compound & symmetry & system & method & remark & energy with respect to the ferromagnetically initialized state [meV per Ni atom] \\
\hline
hcp Ni & P6$_{3}$/mmc & no spin & vdW-DF-cx & doubtful: it includes the strain energy of another functional's geometry & 51.53 \\
Ni2 Pd1 & Immm & no spin & WC & doubtful: it includes the strain energy of another functional's geometry & 63.22 \\
Ni3 O6 S1 & R3 & no spin & optB88-vdW & doubtful: it includes the strain energy of another functional's geometry & 117.0 \\
As1 Ba1 Ni2 P1 & P4mm & spins alternating (001) planes & rVV10 & doubtful: it includes the strain energy of another functional's geometry & 1.81 \\
Au1 Ni2 & I4/mmm & spins alternating (100) planes & LAK & doubtful: it includes the strain energy of another functional's geometry & 104.6 \\
Ag3 Cd1 Ni1 Se4 & P$\bar{4}$3m & spins alternating (111) planes & GGA-PBEsol & doubtful: it includes the strain energy of another functional's geometry & -1.44 \\
Al1 Ni1 S7 Y3 & P6$_{3}$ & spins alternating (0001) planes & GGA-PBEsol & doubtful: it includes the strain energy of another functional's geometry & -68.36 \\
L10 NiAu & - & no spin & GGA-PBEsol & doubtful: it includes the strain energy of another functional's geometry & 1.29 \\
gamma-Ni$_{2}$SiO$_{4}$ & - & no spin & RPBE & doubtful: it includes the strain energy of another functional's geometry & 892.0 \\
trirutile NiTa$_{2}$O$_{6}$ & - & no spin & GGA-PBE & doubtful: it includes the strain energy of another functional's geometry & 800.1 \\
PdNi & Pmmn & spins alternating (110) planes & r²SCAN & doubtful: it includes the strain energy of another functional's geometry & 90.92 \\
Ni4 Pt1 & C2/m & spins alternating (010) planes & GGA-PBE & doubtful: it includes the strain energy of another functional's geometry & 58.37 \\